At the AM05 level, Mg1 Sc2 Zn1 (P4mm) (remark: doubtful: it includes the strain energy of another functional's geometry) shows an E_form of -0.09 eV atom⁻¹. Measurements on CoS2 (Pa-3) find a formation enthalpy of -140.2 kJ/mol, or -0.4844 eV/atom (cattierite, 298 K). According to SevenNet-0 (machine-learned potential), cattierite (cobalt disulphide) has an E_form of -0.35 eV atom⁻¹. According to revTPSS, orthorhombic indium orthovanadate (remark: doubtful: it includes the strain energy of another functional's geometry) has an E_form of -1.96 eV atom⁻¹. At the HSE level, Ag2 Sn1 Zn2 (P4/mbm) (remark: doubtful: it includes the strain energy of another functional's geometry) shows an E_form of 0.07 eV atom⁻¹. At the GGA-PBEsol level, Mg2 Ni1 O2 S2 (Cmmm) shows an E_form of -1.28 eV atom⁻¹. At the PET-MAD-S 1.6 (machine-learned potential) level, Nb4Rh4AsP3 (Pm) shows an E_form of -0.91 eV atom⁻¹. At the r²SCAN level, BaSr3Ca4Sn4 (Pm) shows an E_form of -0.81 eV atom⁻¹. At the WC level, Cu6 Li2 Te8 Ti1 Zr1 (F-43m) shows an E_form of -0.44 eV atom⁻¹. According to SevenNet-0 (machine-learned potential), As1 Ga2 In2 N3 (P3m1) has an E_form of -0.03 eV atom⁻¹. At the r²SCAN level, Co4 Ni5 Pt1 (Amm2) shows an E_form of -0.05 eV atom⁻¹. According to r2SCAN+rVV10, Cr1 W3 (Fm-3m) (remark: doubtful: it includes the strain energy of another functional's geometry) has an E_form of 0.13 eV atom⁻¹. At the LDA level, La2CuSn6 (Amm2) (remark: doubtful: it includes the strain energy of another functional's geometry) shows an E_form of -0.53 eV atom⁻¹.